DFT results

Within DD-PBE0, substitutional N on the O site in amorphous In-Ga-O (In:Ga = 1:1) (Fermi level at the conduction band edge, reference states ½N2 and ½O2, oxygen site with original nearest neighbors Ga (1.83 Å) and In (2.11, 2.16 Å)) (remark: a learned potential made the glass; not checked against measurements, and a related check on crystals missed; one site in one model) is found to have a defect formation energy, q = +1 of 5.85 eV and a defect formation energy, q = -1 of 3.48 eV.

Within optB88-vdW//rev-vdW-DF2, CH3N(CH)CH2 adsorbed on Mo(110) (remark: the same calculation in rev-vdW-DF2 missed its lab check) is found to have a formation energy taking CH4(g), NH3(g) and H2(g) as reference states of 2.00 eV.